Computed values

## F8 Gd1 Ho1 Li2 (space group I-4, #82)
r²SCAN results
magnetic moment at the gadolinium sites with the 4f moments of holmium omitted: 6.87 Bohr magnetons